We ran DFT-HSE06 on a P atom occupying a N lattice site (PN) in Sn2CN2O (space group Pccn) (on 1 of 16 sublattice sites) and found that its theoretical largest E_g near the Fermi energy is 1.739 eV and its theoretical energy gap between occupied and unoccupied states is 1.739 eV.

We ran DSH on FrTlCl3 (space group R-3) (remark: doubtful) and found that its theoretical largest E_g near the Fermi energy is 2.404 eV.

We ran WC on neutral antisite Al on the B sublattice (AlB) in AlB4N5 (space group I-4) (periodic cell with 30 atoms) and found that its theoretical largest E_g near the Fermi energy is 3.670 eV and its theoretical energy gap between occupied and unoccupied states is 3.670 eV.

When a S atom occupying a Se lattice site (SSe) (site 1 of 2) in cadmium selenide (space group Pmmn) (on 1 of 12 sublattice sites) is calculated with r²SCANh, the theoretical largest E_g near the Fermi energy is 1.684 eV and the theoretical energy gap between occupied and unoccupied states is 1.684 eV. Measurements on undoped CdSe (P63mc) find a band gap of 1.73 eV (bulk).

We ran HISS on a Bi atom occupying a P lattice site (BiP) in BeGePAs (space group I2_12_12_1) (on 1 of 16 sublattice sites) and found that its theoretical largest E_g near the Fermi energy is 1.568 eV and its theoretical energy gap between occupied and unoccupied states is 1.568 eV.

We ran DFT-HSE06 on a neutral As vacancy (VAs) (next to 3 Al and 1 Ga) in GaAl3As3Sb (space group P3m1) (periodic cell with 32 atoms) and found that its theoretical largest E_g near the Fermi energy is 0.290 eV and its theoretical energy gap between occupied and unoccupied states is 0.000 eV.

We ran TPSSh on a Cl atom occupying an O lattice site (ClO) (next to 3 Co and 1 Cu) in Cu2CoCrO4 (space group C2/m) (on 1 of 16 sublattice sites) and found that its theoretical largest E_g near the Fermi energy is 0.892 eV and its theoretical energy gap between occupied and unoccupied states is 0.000 eV.

When Ti4Pt3NiGe4 (space group R3m) is calculated with optB88-vdW, the theoretical largest E_g near the Fermi energy is 0.829 eV and the theoretical energy gap between occupied and unoccupied states is 0.829 eV.

When pyrochlore calcium pyrotantalate is calculated with GW (G0W0@HSE06), the theoretical largest E_g near the Fermi energy is 4.554 eV and the theoretical energy gap between occupied and unoccupied states is 4.554 eV.

When an Ag atom occupying a Hg lattice site (AgHg) in HgZn2S2Te (space group Imm2) (on 1 of 5 sublattice sites) is calculated with DFT-HSE06, the theoretical largest E_g near the Fermi energy is 0.669 eV and the theoretical energy gap between occupied and unoccupied states is 0.000 eV.

When a neutral Sr interstitial (Sr_i) in SrMnTeO6 (space group P312) (periodic cell with 27 atoms) is calculated with r²SCAN0, the theoretical largest E_g near the Fermi energy is 4.097 eV, the theoretical energy gap between occupied and unoccupied states is 4.097 eV, the total spin magnetic moment of the cell is 11 μB and the max. atomic spin moment m_s is 3.494 μB.

We ran DD-r²SCANH on Ag substituting for Zr in ZrO2 (space group P42/nmc) (6.25% Ag) and found that its theoretical largest E_g near the Fermi energy is 3.476 eV, its theoretical energy gap between occupied and unoccupied states is 1.836 eV, its total spin magnetic moment of the cell is 1 μB and its max. atomic spin moment m_s is 0.288 μB. Measurements on undoped ZrO2 (tetragonal, P42/nmc) find a band gap of 5.8 eV.

We ran HSE12s on As substituting for Sb (site 1 of 3) in Al2PSb (space group Cm) (11.1% As) and found that its theoretical largest E_g near the Fermi energy is 1.416 eV and its theoretical energy gap between occupied and unoccupied states is 1.416 eV.

When Cs2SiH6 (space group P-3m1) is calculated with B1WC, the theoretical largest E_g near the Fermi energy is 3.095 eV and the theoretical energy gap between occupied and unoccupied states is 3.095 eV.

We ran DFT-HSE06 on neutral antisite Ba on the Cd sublattice (BaCd) in Ba2CdH6 (space group I4/mmm) (periodic cell with 36 atoms) and found that its theoretical largest E_g near the Fermi energy is 2.123 eV and its theoretical energy gap between occupied and unoccupied states is 2.123 eV.

We ran r²SCAN+rVV10 on BaH4O3 (space group Pmc2_1) and found that its theoretical largest E_g near the Fermi energy is 4.769 eV and its theoretical energy gap between occupied and unoccupied states is 4.769 eV.

When W4STe7 (space group Pm) is calculated with GW (G0W0@PBEsol), the theoretical largest E_g near the Fermi energy is 0.953 eV and the theoretical energy gap between occupied and unoccupied states is 0.953 eV.

When AgCoF4 (space group P2/m) is calculated with DFT-HSE06 (remark: doubtful), the theoretical largest E_g near the Fermi energy is 1.911 eV.

We ran DFT-r2SCAN on As substituting for O (4-fold site) in fergusonite LuNbO4 (space group C2/c) (1 in 16) (remark: doubtful) and found that its theoretical largest E_g near the Fermi energy is 1.104 eV.

We ran DD-r²SCANH on P substituting for S (site 1 of 6) in Cd7ZnS8 (space group Amm2) (1 in 16) (remark: doubtful: the k-mesh, or the interpolation on it, may be too coarse) and found that its theoretical largest E_g near the Fermi energy is 1.398 eV, its total spin magnetic moment of the cell is 1 μB and its max. atomic spin moment m_s is 0.295 μB.

When Te substituting for P (site 3 of 3) in Na2Ge3P3 (space group P-1) (1 in 18) is calculated with DFT-PBEsol, the theoretical largest E_g near the Fermi energy is 0.966 eV and the theoretical energy gap between occupied and unoccupied states is 0.000 eV.

We ran HSEsol on Sr substituting for Ba (14-fold site) in BaGe2P2 (space group P42mc) (1 in 8) and found that its theoretical largest E_g near the Fermi energy is 1.105 eV and its theoretical energy gap between occupied and unoccupied states is 1.105 eV.

We ran DFT-PBEsol on lithium bismuthate (space group R3c) and found that its theoretical largest E_g near the Fermi energy is 0.806 eV and its theoretical energy gap between occupied and unoccupied states is 0.806 eV. As measured, LiBiO3 (Pccn) has an optical gap of 1.7 eV (diffuse reflectance).

When neutral antisite Al on the In sublattice (AlIn) (site 2 of 2) in In3AlSb4 (space group Amm2) (periodic cell with 32 atoms) is calculated with DFT-r2SCAN, the theoretical largest E_g near the Fermi energy is 0.482 eV and the theoretical energy gap between occupied and unoccupied states is 0.482 eV.